Calculated properties

compound & symmetry & case & theory & result \\
\hline
SnCO4 & C2, no. 5 & - & LDA & volume 16.0 Å³/atom \\
ScGaAl2N4 (scandium gallium aluminum nitride) & P-42m, no. 111 & under 15 GPa & GW (G0W0 from PBE) & calculated smallest direct gap 4.696 eV \\